DFT results

When CaMnO3 (Pnma) is calculated with r2SCAN+U, the electron density of states mass is 1.9 m_e, the effective density of conduction states at 300 K is 6.4e+19 per cm³, the distance to the next conduction band of its spin is 0.00 eV, the hole mass is 6.2 m_e, the hole density of states mass is 20 m_e and the effective density of valence states at 300 K is 2.2e+21 per cm³. We ran r2SCAN+U on CaFe₄P₄O₁₆ (P1) and found that its electron density of states mass is 15 m_e, its effective density of conduction states at 300 K is 1.4e+21 per cm³, its distance to the next conduction band of its spin is 0.03 eV, its distance to the conduction bottom of the other spin is 0.06 eV, its hole density of states mass is 17 m_e and its effective density of valence states at 300 K is 1.7e+21 per cm³. We ran r2SCAN+rVV10 on RbK2AsBr6 (R3) and found that its electron density of states mass is 3.5 m_e, its effective density of conduction states at 300 K is 1.7e+20 per cm³, its distance to the next conduction band is 0.10 eV, its hole mass is 6.4 m_e, its hole density of states mass is 4.8 m_e and its effective density of valence states at 300 K is 2.6e+20 per cm³. When RbK2Zn2F7 (I4/mmm) is calculated with r2SCAN, the electron density of states mass is 0.51 m_e, the effective density of conduction states at 300 K is 9.2e+18 per cm³, the distance to the next conduction band is 1.50 eV, the hole mass is 1.6 m_e, the hole density of states mass is 4.3 m_e and the effective density of valence states at 300 K is 2.2e+20 per cm³. We ran r2SCAN+U on La2ZnCoO6 (R-3) and found that its electron density of states mass is 2.9 m_e, its effective density of conduction states at 300 K is 1.2e+20 per cm³, its distance to the next conduction band of its spin is 0.28 eV, its hole mass is 1.6 m_e, its hole density of states mass is 7.5 m_e and its effective density of valence states at 300 K is 5.2e+20 per cm³. When Rb₂PtC₄N₄ (Imma) is calculated with r2SCAN, the electron density of states mass is 0.90 m_e, the effective density of conduction states at 300 K is 2.1e+19 per cm³, the distance to the next conduction band is 2.51 eV, the hole mass is 1.2 m_e, the hole density of states mass is 6.0 m_e and the effective density of valence states at 300 K is 3.7e+20 per cm³. We ran r2SCAN+U on Mn₂O₄B (P2₁/c) and found that its electron density of states mass is 13 m_e, its effective density of conduction states at 300 K is 1.1e+21 per cm³, its distance to the next conduction band of its spin is 0.00 eV, its hole mass is 7.6 m_e, its hole density of states mass is 10 m_e and its effective density of valence states at 300 K is 7.9e+20 per cm³. When Cu₂TlTeCl₈ (P1̄) is calculated with r2SCAN+rVV10, the electron density of states mass is 2.5 m_e, the effective density of conduction states at 300 K is 9.9e+19 per cm³, the distance to the next conduction band of its spin is 1.74 eV, the distance to the conduction bottom of the other spin is 1.79 eV, the hole mass is 1.5 m_e and the hole density of states mass is 3.3 m_e. We ran r2SCAN+rVV10 on C₆H₉N₃O₅S (Cc) and found that its electron density of states mass is 9.2 m_e, its effective density of conduction states at 300 K is 7e+20 per cm³, its distance to the next conduction band is 0.00 eV, its hole mass is 43 m_e, its hole density of states mass is 18 m_e and its effective density of valence states at 300 K is 2e+21 per cm³. When ErTm5N6 (C2/m) is calculated with r2SCAN, the electron density of states mass is 0.59 m_e, the effective density of conduction states at 300 K is 1.1e+19 per cm³, the distance to the next conduction band is 1.62 eV, the hole mass is 0.47 m_e, the hole density of states mass is 1.2 m_e and the effective density of valence states at 300 K is 3.1e+19 per cm³. We ran r2SCAN+rVV10 on C₁₆H₁₃BrFN₃O₂S (P1̄) and found that its electron density of states mass is 6.2 m_e, its effective density of conduction states at 300 K is 3.9e+20 per cm³, its distance to the next conduction band is 0.08 eV, its hole mass is 16 m_e, its hole density of states mass is 9.3 m_e and its effective density of valence states at 300 K is 7.1e+20 per cm³. When C4H11NO6P2 (P-1) is calculated with r2SCAN+rVV10, the electron density of states mass is 0.92 m_e, the effective density of conduction states at 300 K is 2.2e+19 per cm³, the distance to the next conduction band is 0.69 eV, the hole mass is 3.5 m_e, the hole density of states mass is 3.5 m_e and the effective density of valence states at 300 K is 1.6e+20 per cm³. We ran r2SCAN on SnHfEuRaO₆ (F4̄3m) and found that its electron density of states mass is 0.21 m_e, its effective density of conduction states at 300 K is 2.5e+18 per cm³, its distance to the next conduction band of its spin is 0.71 eV, its distance to the conduction bottom of the other spin is 0.16 eV, its hole mass is 29 m_e and its hole density of states mass is 27 m_e. When URa₂F₈ (C2/m) is calculated with r2SCAN+U, the electron density of states mass is 13 m_e, the effective density of conduction states at 300 K is 1.2e+21 per cm³, the distance to the next conduction band of its spin is 0.08 eV, the distance to the conduction bottom of the other spin is 0.92 eV, the hole mass is 23 m_e and the hole density of states mass is 12 m_e. When CrRbCs₂O₄ (C2) is calculated with r2SCAN+U, the electron density of states mass is 8.4 m_e, the effective density of conduction states at 300 K is 6.1e+20 per cm³, the distance to the next conduction band of its spin is 0.85 eV, the distance to the conduction bottom of the other spin is 0.83 eV, the hole mass is 8.1 m_e and the hole density of states mass is 4.1 m_e. We ran r2SCAN+rVV10 on C₂₀H₂₄N₂O₆ (P1̄) and found that its electron density of states mass is 4.0 m_e, its effective density of conduction states at 300 K is 2e+20 per cm³, its distance to the next conduction band is 1.13 eV, its hole mass is 2.6 m_e, its hole density of states mass is 5.0 m_e and its effective density of valence states at 300 K is 2.8e+20 per cm³.